First-principles data

Formula & Space group & Functional & Bulk modulus [GPa] \\
\hline
trigonal Ca2MnI6 & P-31m & rev-vdW-DF2 & 15 \\
Sr4Zn & I4/mmm & PET-OMAD-S (machine-learned potential) & 15 \\